First-principles data

crystal; space group; functional; wire grid polarizer contrast ratio at 248 nm [dB]; 248 nm transmittance as a wire-grid polarizer [%]
praseodymium copper iron oxide Pr2CuFeO6; P21/c; Meep, on r2SCAN+U with the gap of HSE06; 17.4; 56
K2MnTe2; Ibam; Meep, on r2SCAN with the gap of HSE06; 21.9; 51